Simulation summary

formula	symmetry	system	method	remark	result
clean Ir(111)	-	Ni atom (in C3NiO3; bonded to 3 C, and to 3 Ir of the surface) of the adsorbed product of the step Ni(CO)4 → Ni(CO)3* + CO*, 0.98 nm⁻² coverage	RPBE ΔSCF on r2SCAN+rVV10 geometries	its lab check passed, but had no case like this; its calibration, in a metal, may not carry over; the product may have lower forms; less sure for a transition metal in a compound	BE(Ni 2p3/2) relative to the Fermi edge with single-line experimental calibration 852.98 eV
rupture of the Si–Si bond in SiH(SiH3)(OH)-SiH3 (a cluster representing silicon) by hydrolysis in aqueous medium with NH3 as promoter	-	associative attack at 1 molar etchant, with 3 more water molecules included explicitly	ωB97M-V/SMD//B3LYP-D4	this method missed its lab check	free energy of activation ΔG_act (25 °C, max. rise from reactants or any prior minimum) 51.8 kJ mol⁻¹; log10 of the reaction rate per bond in 1/s from the Eyring equation at 25 °C with 1 M etchant 3.7; log10 of the bimolecular Eyring rate constant per bond (L mol⁻¹ s⁻¹, 25 °C, dilute limit) 3.7
adsorbed HCHO on Ru(0001) with preadsorbed CH2CHCH2 at 2.9 per nm²	-	simulation cell of 1.02 nm² in the surface plane	rev-vdW-DF2	-	minimum adsorbate–surface C–Ru distance 2.15 Å; minimum adsorbate–surface H–Ru distance 1.88 Å; minimum adsorbate–surface O–Ru distance 2.06 Å; longest intra-adsorbate C-H bond length 1.20 Å; C–O bond length in the adsorbate 1.36 Å
reaction AlH(EtCp)* → AlH* + (EtCp)* on Al-terminated Ni2Al3(10-11)	-	-	harmonic transition-state theory on optB88-vdW//rev-vdW-DF2	the same calculation in rev-vdW-DF2 missed its lab check on barriers	log₁₀ of the forward rate constant kf (s⁻¹) at 200 °C 9.1; log₁₀ of the forward rate constant kf (s⁻¹) at 300 °C 9.7; log₁₀ of the forward rate constant kf (s⁻¹) at 400 °C 10.1; 300 °C reverse rate constant per site at unit coverages, log10(k/s⁻¹) 3.0
Cu	Fm-3m	randomly placed Ge atoms on Cu sites, 12.0 per 100 lattice sites	PBEsol	-	density of states at the Fermi level 0.30 states/(eV atom)
a single Au adatom on Ag(111) under 1.5% of biaxial tension	-	-	transition-state theory on RPBE with r2SCAN+rVV10's prefactor	not checked against measurements	hopping rate per path in the easiest direction at 25 °C 4.9e+10 s⁻¹
initially bare anatase TiO2(001), after adsorbing 3.1 HF per nm²	-	1.28 nm² cell	r2SCAN+rVV10	a rebuilt layer, which a real surface needn't reach; the starting surface has a lower form	VBM of the upper half of the slab vs. vacuum -7.88 eV; vacuum-referenced CBM projected on the upper half of the slab -5.14 eV
β-Si3N4(0001) with 6.0 NH2 and 6.0 NH per nm²	-	band of the Si-N stretch of NH2 bonded to Si (mixed with the motion of the slab's own bonds; one mode per cell) at the reacting site after the step N-HfCl2(NH2)* + NH3 → N-HfCl(NH2)2* + HCl (earlier: HfCl4 binds at N-H and loses Cl as HCl, then NH3 replaces the grafted group's Cl with NH2, releasing HCl), 1.5 nm² cell	r2SCAN+rVV10	the product may have lower forms; less sure, as it couples to atoms that were held	weight of the assigned motion in the band 59 %
rhombohedral LaAlO3	R-3c	interstitial C diffusion, path: the lowest for long-range travel, charge -2	r2SCAN	rough, as the host's stress is far from linear; a rival form or path lies close; not checked against measurements	migration volume ΔVm = ∂Em/∂P 4.5 Å³; strain derivative of the migration barrier for biaxial strain in the (001) plane (tensile positive) -113 meV/%; lower limit over orientations of the slope of hopping barrier versus tensile strain, uniaxial loading along [100] -174 meV/%; (∂Em/∂ε)_max over orientations, uniaxial stress along [100], tension positive 64 meV/%
one H2O molecule on free-standing graphene with a hexavacancy formed by removing one six-membered ring	-	-	RPBE-D3(0) on r2SCAN+rVV10 geometries	r2SCAN+rVV10 missed its lab check on the few such cases measured; one such state, which may not be the lowest	E(dissociated, chemisorbed) − E(free gas + sheet) -7.28 eV
wurtzite BeO	-	B–F complex (BBe–FO), charge -2, atom: B with 1 O at 1.46 Å and 4 Be at 1.90 to 2.02 Å, part of the defect	PBEsol ΔSCF on r2SCAN geometries	such values missed their lab check, which had only other elements	B 1s BE shift referenced to the boron-on-beryllium defect with charge +1 -7.05 eV
MoBr4* + Si* → MoBr3* + SiBr* over Mo(110) at an Si precoverage of 10.7 per nm²	-	simulation cell of 1.12 nm² in the surface plane	rev-vdW-DF2	-	dTS(Mo-Br), breaking bond 3.74 Å; r(Br···Si) of the newly forming bond in the transition structure 2.79 Å; magnitude of the imaginary vibrational wavenumber at the saddle point, slab kept rigid 64 cm-1; q_ads(TS), net Bader charge -0.94 e; ZPE difference between transition state and initial state 0.00 eV
gas-phase ion-pair formation e⁻ + ScCl2(NMe2) → ScCl(NMe2)⁺ + Cl⁻ + e⁻	-	-	B2GP-PLYP-D3(BJ)//ωB97X-D3(BJ)	not checked against measurements	thermodynamic threshold (T = 0 K) 7.91 eV
InAl3As4	P-43m	P dopant on an Al site (PAl), ordered alloy	DD-RSH-CAM	-	E(+1/+2) - E_VBM 0.87 eV; E_CBM - E(+1/+2) 1.39 eV; E(0/+1) - E_VBM 1.20 eV; donor ionization energy (0/+1) 1.06 eV; acceptor ionization energy (−1/0) 1.79 eV; E_CBM - E(−1/0) 0.47 eV
individual In atom on an uncovered GaAs(110) substrate	-	non-reacted adsorption configuration	r2SCAN+rVV10	this method missed its lab check	single-atom adsorption strength relative to the gas-phase atom (higher = more strongly bound) 2.07 eV
outward diffusion of H at the Si-terminated Mo3Si(110) surface	-	the most weakly bound atom of an adsorbed layer of 10.3 H atoms/nm² (7 per cell), with the others left on the surface, from its most stable site up to 2.15 Å deep to that on the surface, no tunneling	rev-vdW-DF2 + harmonic transition-state theory	not checked against measurements; a lower route may have been missed	log₁₀ rate constant (s⁻¹) at 200 °C 9.4; log₁₀ rate constant (s⁻¹) at 300 °C 10.1; log₁₀ rate constant (s⁻¹) at 400 °C 10.6
rutile GeO2 (P42/mnm) doped with H on 1.04% of the O sites (7.5×10²⁰ cm⁻³)	-	neutral dopants in a periodic supercell, undoped r2SCAN lattice parameters, without SOC	LAK on r2SCAN geometries	not checked against measurements; the mass is rough, as the band is strongly mixed	doped-to-undoped band velocity ratio at the Fermi surface, corrected for supercell band folding 0.67
alpha-Al2O3	-	Cl–vacancy complex (ClO–VAl), most stable configuration of each charge state	r2SCAN	not checked against measurements	relaxation volume in charge state -2 with the Fermi level at the valence band maximum 11.1 Å³; relaxation volume for q = -2, EF at the CBM -4.8 Å³; dE_f/dε_∥ ((001) biaxial strain, tension positive, charge state -2, EF = E_VBM) -413 meV/%; strain sensitivity of the defect formation energy under [100] uniaxial tensile stress, signed minimum over orientations (q = -2, Fermi level at VBM) -186 meV/%; formation energy change per unit tensile strain under [100] uniaxial stress, highest value over orientations, q = -2, EF at the valence band maximum -69 meV/%
baddeleyite (ZrO2)	-	Mo dopant on a Zr site (MoZr), charge +1, spin 1/2, about C1 symmetry, nucleus: Mo with 7 O at 1.88 to 2.31 Å, part of the defect and with the most spin	DD-PBE0 on HSE06 geometries	transition-metal guests' couplings missed their lab check; the orbital term is left out, and may be large	isotropic hyperfine coupling constant a_iso of ⁹⁵Mo 85.4 MHz; anisotropic ⁹⁵Mo hyperfine constant b (A∥ = a + 2b) -34.7 MHz
AlH(CH3)2* → Al(CH3)2* + H* on Al/Co-terminated CoAl(110) with 6.6 preadsorbed CO per nm²	-	simulation cell of 0.91 nm² in the surface plane	rev-vdW-DF2	this method puts whole depositions too far uphill	energy of reaction with all species adsorbed separately -0.37 eV
reaction MoH2Cp2* → MoHCp2* + H* on Si-terminated tetragonal MoSi2(112) precovered with 3.0 (Cp) per nm²	-	simulation cell of 1.65 nm² in the surface plane	optB88-vdW//rev-vdW-DF2	the same calculation in rev-vdW-DF2 missed its lab check on clean surfaces' barriers; the search may have missed a lower arrangement of the layer; it binds differently on the clean surface	change in transition-state energy from the clean surface, with both energies relative to the gas 0.52 eV
a-Ga-Zn-O (cation ratio Ga:Zn = 1:1)	-	O atom (bonded to 1 Ga and 3 Zn; 2.52 Å from the defect) at an O vacancy (charge +2; the missing O was bonded to 1 Ga and 3 Zn; nearest metals Ga at 2.1 Å, Zn at 2.2 Å, Zn at 2.3 Å, Zn at 2.4 Å and Zn at 3.7 Å)	r2SCAN	such values missed their lab check; a learned potential made the glass	¹⁷O quadrupole coupling C_Q (eQV_zz/h) 2.23 MHz; EFG tensor asymmetry 0.27
SiH2I2* → SiH2I* + I* step on Si-terminated CoSi2(111) at a 1,4-diisopropyl-1,4-diazabutadiene (iPr-dad) precoverage of 0.7 nm⁻²	-	1.49 nm² cell, iPr-dad: 1,4-diisopropyl-1,4-diazabutadiene	rev-vdW-DF2	this method missed its lab check on clean surfaces' barriers; DFT didn't follow the whole path	activation energy from the adsorbed reactant 0.60 eV; transition-state energy relative to the separately adsorbed products 2.08 eV; ETS − E(gas-phase reactant) -0.06 eV
amorphous In-Zn oxide (In:Zn = 1:5)	-	O atom (bonded to 1 In and 3 Zn; 2.85 Å from the defect) at interstitial H (charge -1; as H on metal; nearest metals Zn at 1.6 Å, Zn at 1.7 Å, Zn at 2.9 Å, Zn at 3.2 Å and Zn at 3.2 Å)	HSE06 on r2SCAN geometries	such values missed their lab check; a learned potential made the glass; usually not the lowest form at this charge; includes a lasting rearrangement of the glass	¹⁷O quadrupole coupling C_Q (eQV_zz/h) -2.23 MHz